First-principles data

crystal & method & remark & ZPE-uncorrected reaction energy (electronic energies only) [eV] & reaction free energy at 200 °C with each gas at 1 bar [eV] & reaction free energy at 300 °C with each gas at 1 bar [eV] & reaction free energy at 400 °C with each gas at 1 bar [eV] \\
\hline
reaction Mo(N(CH3)2)4(g) + 4 (CH3)2NNH2(g) → Mo(s) + 4 CH3NCH2(g) + 8 HCN(g) + 14 H2(g) & optB88-vdW//rev-vdW-DF2 & this method missed its lab check, putting depositions too far uphill & 14.63 & -3.14 & -6.07 & -9.03 \\